First-principles data

DFT (PBEsol) predicts that NaLi3S2 (P-4m2) has an energy of formation of -1.24 eV per atom.
DFT (PBEsol) gives ordered ScAl0.75Ga0.25O3 (P-1) (remark: without LO-TO splitting) a top optical phonon of 699 cm⁻¹.